Calculated properties

Formula	Space group	Case	Functional	Remark	Result
In2AlGaSbAs3	Cm	-	PBEsol	-	volume per atom 26.8 A^3/atom
trigonal Ti2CN4	No. 164	-	r²SCANh+SOC	-	computed band gap 1.79 eV
orthorhombic Zn2Hg3Se5	No. 44	-	PET-MAD-S 1.6 (machine-learned potential)	-	G_H 18.84 GPa; Hill Young's modulus E_H 50.41 GPa; ν_H 0.338; speed of sound (longitudinal, polycrystalline) 3.311 km/s; transverse wave speed c_T in a polycrystalline solid 1.639 km/s; Debye temperature from elastic constants 183.3 K
monoclinic SnAgAu2	No. 6	-	MACE-MPA-0 (machine-learned potential)	doubtful	G_H 11.62 GPa; Hill Young's modulus E_H 33.08 GPa; ν_H 0.424; speed of sound (longitudinal, polycrystalline) 2.657 km/s; transverse wave speed c_T in a polycrystalline solid 0.966 km/s; Debye temperature from elastic constants 119.0 K
Li6AsBi	P-6m2	-	PBEsol	doubtful: the gap is so narrow that the bands may be inverted	CBM effective mass 0.27 m_0
monoclinic BiGa2Cs2AsO	No. 8	-	LDA	doubtful	orientationally averaged effective hole mass (harmonic average) 0.316 m_0
monoclinic Sb2Se2BrCl	No. 6	-	HSE06+D3	-	volume per atom 29.5 A^3/atom
monoclinic BClBrI	No. 11	-	RS-DDH	-	computed smallest direct gap 6.383 eV
tetragonal NaClF	No. 139	-	B1WC	-	computed band gap 3.47 eV
tetragonal Ru2ScGeP	No. 107	cell parameters taken from LaRu2GeP	PET-MAD-S 1.6 (machine-learned potential)	without LO-TO splitting	highest phonon wavenumber at q = 0 (without LO–TO splitting) 344 cm-1
tetragonal YLaMg	No. 107	-	PBEsol	-	DOS near E_F (about ±0.4 eV) 1.173 states/eV per atom
B2NP	P-4m2	+3% biaxial strain in the (110) plane, other dimensions held	mBEEF	-	computed smallest direct gap 1.696 eV